Crystal & Space group & Case & Method & Result \\
\hline
Hf4TaNb2C7 & No. 8 & - & PET-MAD-S 1.6 (machine-learned potential) & cell volume per atom 11.8 Å³ per atom \\
TiIrCuAl & No. 216 & - & LDA & theoretical bandgap energy 0.00 eV \\
CdSn2I6 & No. 12 & - & r2SCAN+D3(BJ)-ATM & average electron effective mass 0.42 m0 \\
Ti4C2PSe & No. 187 & Ge_C, on 1 of 8 sublattice sites & GGA-PBEsol & near-Fermi-level density of states (DOS, window half-width ≈ 0.4 eV) 0.435 states/eV per atom \\
CaZnP & No. 12 & - & r²SCAN & cell volume per atom 21.1 Å³ per atom \\
WIrRhAl & I4/mmm & - & GGA-PBEsol & heat of formation -0.63 eV/atom \\
YSO & No. 64 & Vac_S[0], supercell size: 36 atoms, reference: pure elements & SevenNet-l3i5 (machine-learned potential) & formation energy 0.00 eV \\
A15 Mo3Ge & Pm-3n & Sr substituting for Mo, 1 in 24 & r2SCAN+SOC & near-Fermi-level density of states (DOS, window half-width ≈ 0.4 eV) 0.494 states/eV per atom \\